DFT results

| Formula | Case | Functional | Remark | Result |
|---|---|---|---|---|
| Ge(001)-(2×1):H | reaction SiHSiH3(g) + H* → SiH2(SiH3)* (insertion in a surface bond) at a surface Sn atom next to Ge, 2.56 nm² surface cell | r2SCAN+rVV10 | not checked against measurements; a structure isn't fully relaxed | reaction energy relative to the separated reactants -3.21 eV |
| t-HfO2 (space group P42/nmc) with 75% Zr placed in adjacent cation planes in turn, the planes perpendicular to b of the polar phase | no external stress, supercell composition Zr24Hf8O64 | DFT (PBEsol) | the same calculation in r2SCAN+rVV10 missed its lab check | energy relative to the polar o-phase (Pca2_1) 38.3 meV per formula unit |
| β-silicon nitride | arsenic interstitial (As_i), most stable configuration on the diffusion path | HSE06 hybrid DFT | not checked against measurements | lowest principal value of the defect elastic dipole, q = -1, Fermi energy at the valence-band maximum (expansion positive) 7.0 eV; intermediate principal component of the defect elastic dipole in charge state -1, Fermi energy at the valence-band maximum, positive for a defect that expands the host 9.0 eV; largest principal value of the elastic dipole tensor in charge state -1 with the Fermi level at the VBM (positive for lattice expansion) 11.1 eV |
| *CH3N → *CH3 + *N over Mo(110) | - | RPBE//rev-vdW-DF2 | - | forward activation barrier from the adsorbed reactant 1.59 eV |
| the reaction iPr-dad* → CH3CH(CH3)NCHCNCH(CH3)CH3* + H* on Co/Si-terminated CoSi(100) | iPr-dad: 1,4-diisopropyl-1,4-diazabutadiene | optB88-vdW//rev-vdW-DF2 | the same calculation in rev-vdW-DF2 missed its lab check | forward activation barrier from the adsorbed reactant 0.52 eV; transition-state energy referenced to the vapour-phase reactant -2.22 eV |
| gas-phase dissociative ionization e⁻ + AlCl2(NMe2) → AlCl(NMe2) + Cl⁺ + 2 e⁻ | - | PBE0-D3(BJ)//ωB97X-D3(BJ) | not checked against measurements | thermodynamic threshold (T = 0 K) 17.94 eV |
| a-InGaZnO4 | Ga atom (neighbours O at 1.81, 1.85 and 1.87 Å; nearest metal Ga at 3.10 Å; 1.8 Å from the defect) with the most spin in its sphere at an O vacancy (charge +1; the missing O was bonded to 1 In, 1 Ga and 2 Zn; nearest metals Ga at 1.8 Å, Zn at 2.1 Å, Zn at 2.1 Å, In at 2.7 Å and In at 3.2 Å) | HSE06 on r2SCAN geometries | a learned potential made the glass; this form is never the stable one in HSE06 | s contribution to the local spin moment in the PAW sphere 0.065 electrons; p-orbital spin population in the atom's PAW sphere 0.080 electrons; l = 2 spin population in the atom's PAW augmentation sphere 0.014 electrons |
| gas-phase reaction e + Y(NH2) → Y⁺ + NH2 + 2e | - | r2SCAN-D4//ωB97X-D3(BJ) | not checked against measurements; a ground state's spin is unsure | thermodynamic threshold (T = 0 K) 10.08 eV |
| reactant complex of the gas-phase reaction Si(CH3)3(N(CH3)2) + B(OH)(OSiH3)2 → Si(CH3)3(OB(OSiH3)2) + HN(CH3)2 | singlet; second reactant: a molecular model of boron's hydroxyl; surface modeled: silica | r2SCAN-D4//ωB97X-D3(BJ) | not checked against measurements | relative enthalpy ΔH at 298 K (isolated reactants taken as zero) -45.0 kJ/mol |
| wurtzite AlN with Nd on 25% of the cation sites | stress-free, one quasi-random Al36Nd12N48 cell | r2SCAN+rVV10 | - | density 4.729 g cm⁻³; effective frequency of polar phonons polarised perpendicular to c 513 cm^-1; effective polar phonon frequency (∥ c) 458 cm^-1 |
| the reaction SiH* → H* + Si* on Ru(0001) precovered with 11.8 O per nm² | 1.02 nm² cell | harmonic transition-state theory on optB88-vdW//rev-vdW-DF2 | the same calculation in rev-vdW-DF2 missed its lab check on clean surfaces' barriers; the barrier may be too high, as the path starts above the reactants' lowest state | log10 of the forward rate constant in s⁻¹ at 200 °C 7.1; log10 of the forward rate constant in s⁻¹ at 300 °C 8.3; log10 of the forward rate constant in s⁻¹ at 400 °C 9.0; log10(k_rev/s⁻¹) at 300 °C, per site at unit coverages 11.6 |
| Mo(NH)Cl4* → Mo(NH)Cl3* + Cl* on the Mo/N-terminated β-Mo2N(001) surface | - | r2SCAN+rVV10//rev-vdW-DF2 | the same calculation in rev-vdW-DF2 missed its lab check | forward activation barrier from the adsorbed reactant 0.22 eV |
| SeOCl⁻ formation by electron attachment to gas-phase SeO2Cl with loss of a neutral oxygen atom | - | ωB97M-V//ωB97X-D3(BJ) | not checked against measurements; a ground state's spin is unsure | thermodynamic threshold (T = 0 K) 0.16 eV |
| single gas-phase pair of neutral As and Tc atoms | b = 0 trajectory on the lowest electronic state found, as a function of relative translational energy | scalar-relativistic CCSD(T) | not checked against measurements | distance of closest approach at 1 eV 1.788 Å; distance of closest approach at 3 eV 1.712 Å; distance of closest approach at 10 eV 1.564 Å; distance of closest approach at 30 eV 1.365 Å; distance of closest approach at 300 eV 0.862 Å; distance of closest approach at 1000 eV 0.623 Å |
| TiO2 in the rutile structure with P on 1 of the Ti sites and N on 1 of the O sites in 8 formula units | energetically most favorable arrangement found, stress-free (P1), referred to the ideal rutile cell with a ≤ b | DFT (PBEsol) | the same calculation in PBEsol on the r2SCAN+rVV10 structure missed its lab check | optical dielectric constant along the a axis 6.22; high-frequency dielectric constant along b 6.68; c-axis electronic dielectric constant 7.93 |
| gas-phase dissociative electron attachment e⁻ + InMe(OH) → InMe + OH⁻ | - | ωB97M-V//ωB97X-D3(BJ) | not checked against measurements | thermodynamic threshold (T = 0 K) 0.73 eV |
| single gas-phase pair of neutral Be and Nb atoms | sign convention: + for a positive Nb end, state: lowest found | scalar-relativistic r2SCAN | - | dipole moment at a separation of 1.4 Å 2.28 D; dipole moment at a separation of 1.5 Å 2.52 D; dipole moment at a separation of 1.6 Å 3.12 D; dipole moment at a separation of 1.8 Å 3.07 D; dipole moment at a separation of 2 Å 2.47 D; dipole moment at a separation of 2.2 Å 1.84 D |
| elementary step HCOOH* + * → HCO* + OH* on Rh(211) | - | r2SCAN+rVV10//rev-vdW-DF2 | the same calculation in rev-vdW-DF2 missed its lab check; the slab's lower magnetic state isn't used | forward activation barrier from the adsorbed reactant 0.61 eV; transition-state energy referenced to the vapour-phase reactant -0.59 eV |
| HfO2(-111) (monoclinic, clean surface) | ordered monolayer of the carboxylic acid C13H26O2 (R-COOH → RCOO* + H*, R = dodecyl, H* on a surface anion), 4.58 molecules per square nanometre, with 2 in the computational cell | r2SCAN+rVV10 on rev-vdW-DF2 geometries | not checked against measurements | ΔE_rxn per molecule (vs uncoated surface + gas, negative if favourable) -3.22 eV |
| initially unpassivated InP(110) with chlorine adsorbed to an areal density of 16.3 atoms/nm² | removal of one surface atom as InCl(g), 1.47 nm² surface cell | RPBE//r2SCAN+rVV10 | not checked against measurements; a rebuilt layer, which a real surface needn't reach; an upper bound | ΔE_removal at the most favorable site found, with any ligands drawn from the surface 0.82 eV |
| gas-phase reaction SnMe3(OtBu) → SnMe2(OtBu) + Me | - | a collision-limit estimate on ωB97M-V//PBE0-D3(BJ) | not checked against measurements | maximum possible log10 k∞ at 200 °C, k∞ in s⁻¹ -13.5; maximum possible log10 k∞ at 300 °C, k∞ in s⁻¹ -7.9; maximum possible log10 k∞ at 400 °C, k∞ in s⁻¹ -4.0 |
| gas-phase reaction Rh(EtCp)(cod) + H2 → RhH(cod) + EtCpH | cod: 1,5-cyclooctadiene | transition-state theory on ωB97M-V//PBE0-D3(BJ) | not checked against measurements; the saddle lies below the separated products; oxidative addition wasn't searched | log10 of the pseudo-first-order rate constant in s⁻¹ at 100 Pa of co-reactant and 200 °C -14.4; log10 of the pseudo-first-order rate constant in s⁻¹ at 100 Pa of co-reactant and 300 °C -11.2; log10 of the pseudo-first-order rate constant in s⁻¹ at 100 Pa of co-reactant and 400 °C -8.9 |
| BuPO3H2 adsorbed on dried amorphous SiO2, with strained, exposed Si and 1.4 free OH per nm² | coverage 0.69 per nm², reacted: split into C4H10PO3 (on Si) and H (on O), 1 O-H bond opened | HSE06-D3//r2SCAN+rVV10 | the same calculation in r2SCAN+rVV10 missed its lab check; one small patch, and a learned potential made the glass; the surface is metastable, as it has a lower form; other products may be lower | adsorption energy with surface reaction, referenced to the gas-phase molecule (exothermic negative) -3.61 eV |
| gaseous GaHI2 | name: hydridodiiodogallium | ωB97X-D3(BJ) | - | vibrational wavenumber in the harmonic approximation (mode 1 out of 6, lowest first) 70 cm^-1; vibrational wavenumber in the harmonic approximation (mode 2 out of 6, lowest first) 241 cm^-1; vibrational wavenumber in the harmonic approximation (mode 3 out of 6, lowest first) 301 cm^-1; vibrational wavenumber in the harmonic approximation (mode 4 out of 6, lowest first) 421 cm^-1; vibrational wavenumber in the harmonic approximation (mode 5 out of 6, lowest first) 605 cm^-1; vibrational wavenumber in the harmonic approximation (mode 6 out of 6, lowest first) 2060 cm^-1 |